Formula  Space group  Functional  Result
Cu3Ti2Ta2O12  C2/m  r²SCAN+U  volumetric mass density 6.76 g/cm³; formation energy ΔEcp relative to the most competing phases 16 meV per atom
NaSr2Ni2O6  C2/c  r²SCAN+U  volumetric mass density 5.11 g/cm³; formation energy ΔEcp relative to the most competing phases 57 meV per atom
Sc2TiN3  I4/mmm  DFT-r2SCAN  E_form -2.1 eV atom⁻¹
Mo2CoNiPt3  P6_3/mmc  DFT-r2SCAN  volumetric mass density 14.55 g/cm³; formation energy ΔEcp relative to the most competing phases 250 meV per atom; cohesive energy Ec 5.41 eV atom⁻¹; density of states at the Fermi energy 0.60 per eV per atom